DFT results

When zinc and silicon co-doped zinc blende AlN, 12.5 at.% Zn and 12.5 at.% Si on the cation sublattice (stress-free, one quasi-random Al36Zn6Si6N48 cell) is calculated with r2SCAN+rVV10, the effective coordination number of N is 3.8 and the average bond length lav of N is 1.873 Å.

We ran r2SCAN on an O atom (bonded to 3 Ga; 3.76 Å from the defect) at interstitial H (charge -1; as a hydroxyl; nearest metals Ga at 2.5 Å, Ga at 2.5 Å, Ga at 2.8 Å, Ga at 3.0 Å and Ga at 3.0 Å) in a-Ga2O3 (remark: not checked against measurements; a learned potential made the glass; metals trap two of the electrons, and in HSE06 such forms are almost never as stable as charge +1; includes a lasting rearrangement of the glass; without the cell's charged background, about 0.2 eV higher per unit of positive charge; with the core hole its sign may differ) and found that its initial-state ΔBE(O 1s) vs. the O mean in the defect-free film is -1.06 eV and its ΔEB(O 1s, initial state) with respect to the same site in the defect-free cell is -0.45 eV.